First-principles data

Mg2CuAlS4 [I-42m]; LDA (remark: doubtful: it includes the strain energy of another functional's geometry); formation energy from the elements: -1.2 eV per atom